Simulation summary

Q: What does transition-state theory on optB88-vdW//r²SCAN+rVV10 give for the reaction Ru(tmm)(CO)3 → Ru(tmm)(CO)2* + CO* (Ru(tmm)(CO)3 = tricarbonyl(trimethylenemethane)ruthenium) at a full inhibitor layer of N,N-dimethylaniline (bound by PhNMe2 → C8H10N* + ½ H2; 2.2 per nm²) on bare TiN(100) surface (supercell area 1.78 nm², p$_{gas}$ = 10 Pa) (remark: not checked against measurements; with estimated vibrations)?
A: The log10 of the reverse rate constant in s⁻¹ at 250 °C is 4.4.

Task: estimate the transition-state theory on rev-vdW-DF2//r²SCAN+rVV10 result for the reaction C5H14NSi* + NH3 → SiMe3(NMe2) + NH2* at a full inhibitor layer of (dimethylamino)trimethylsilane (bound by SiMe3(NMe2) → SiC5H14N* + ½ H2; 2.0 per nm²) on bare W(110) surface (supercell area 1.48 nm², p$_{gas}$ = 10 Pa) (remark: r2SCAN+rVV10 missed its lab check on layers' densities and losses).
Answer: log10 of the reverse rate constant in s⁻¹ at 250 °C -2.4, Arrhenius desorption energy E$_{des}$ of the gaseous product, T = 250 °C 0.69 eV, log10 k in s⁻¹ for the product desorption step at 250 °C 12.1 and lg of the reactive collision probability at the surface at 250 °C -11.6